Computed values

compound	space group	case	functional	remark	result	experiment
Al1 In5 Sb6	Pmm2, No. 25	neutral Sb-site vacancy (site 2 of 4), 24-atom cell, chemical potentials of the pure elements	PBEsol	doubtful	defect formation energy 2.61 eV	-
nevskite (BiSe)	-	neutral antisite Bi on the Se sublattice (site 3 of 3), 36 atoms/cell	PBE+D3(BJ)	doubtful	net spin moment of the cell 0.456 μB; largest spin moment on one atom 0.035 μB	-
PdPtSTe	R3m	-	rev-vdW-DF2	-	density of states within about 0.2 eV of the Fermi level 0.580 states/eV per atom; mean Fermi velocity 6.061 10⁵ m/s	-
Cd3 Sc1	P6_3/mmc, No. 194	neutral Sc-site vacancy, 24 atoms/cell	PBE	-	density of states within about 0.4 eV of the Fermi level 0.605 states/eV per atom	-
Mo4S4SeTe3	P3m1	-	LDA	-	density of states within about 0.4 eV of the Fermi level 0.082 states/eV per atom	-
I2 S1 Sb2 Se1	Pmc2_1, No. 26	-	PBE+D3(BJ)	-	energy of formation -0.51 eV/atom	-
ordered Mg0.5Zn0.5O	Pmmn, No. 59	N-for-O substitution (next to 2 Mg and 4 Zn), -2% (010) epitaxial strain, dopant fraction 1/16	PBE+D3	-	calculated widest gap near the Fermi level 2.338 eV; calculated gap between filled and empty levels 0.000 eV	Mg0.5Zn0.5O (alloy): band gap 4.5 eV (film, metastable solid solution)
Mg2GaVP4	I-4	neutral Ga vacancy, 32-atom cell	PBEsol	-	mean outward shift of the defect site's first shell of neighbours -0.672 Å; largest shift of a host atom 1.440 Å	-